[r2SCAN on HSE06 geometries] alpha-aluminum(III) oxide (space group R-3c), Pd(Al), charge -1, spin 1, about C3 symmetry, nucleus: Al with 6 O at 1.81 to 1.99 Å, 3.56 Å from the atom with the most spin, mean of 3 alike: aluminum-27 nuclear quadrupole coupling eQV_zz/h = -4.18 MHz, ∫(ρ↑ − ρ↓) dV over the atom's Voronoi cell = 0.002 electrons
[r2SCAN meta-GGA] indium monoarsenide (space group F-43m), under uniaxial tension along [211], all other stress components relaxed: true stress in tension at 1% strain = 0.77 GPa, true stress in tension at 2.5% strain = 1.93 GPa, true stress in tension at 5% strain = 3.80 GPa, true stress in tension at 7.5% strain = 5.56 GPa, true stress in tension at 10% strain = 7.14 GPa, true stress in tension at 12.5% strain = 8.49 GPa
[optB88-vdW on rev-vdW-DF2 geometries] bare RuAl(110), ordered monolayer of the sulfonic acid C6H6O3S (R-SO3H → RSO3* + ½ H2, R = phenyl), 3.19 molecules per nm², 2 per cell (remark: this kind of calculation missed its lab check; r2SCAN+rVV10's magnetism here may be an artefact; such changes were mostly too negative; noisy by about 0.05 eV; a ring has leant over, and binds through its carbons): change in work function after coating (Δφ) = -1.37 eV
[transition-state theory with Eckart tunneling on r2SCAN-D4//ωB97X-D3(BJ)] the gas-phase ligand exchange AlH(CH3)2 + GeH4 → AlH2(CH3) + GeH3CH3 (remark: not checked against measurements): log₁₀ of the rate coefficient in cm³ molecule⁻¹ s⁻¹ at 100 °C in the high-pressure limit = -28.4, log₁₀ of the rate coefficient in cm³ molecule⁻¹ s⁻¹ at 200 °C in the high-pressure limit = -25.2, log₁₀ of the rate coefficient in cm³ molecule⁻¹ s⁻¹ at 300 °C in the high-pressure limit = -23.2, log₁₀ of the rate coefficient in cm³ molecule⁻¹ s⁻¹ at 400 °C in the high-pressure limit = -21.7